Calculated properties

At the r2SCAN+D3(BJ) level, Bi3SbS2Te4 in Cm, monoclinic shows an average distance between Te and its 3 nearest neighbours of 3.059 Å.
According to PBE+D3(BJ), Bi2Sb2Se3Te3 in Cm has an average distance between Te and its 3 nearest neighbours of 3.056 Å.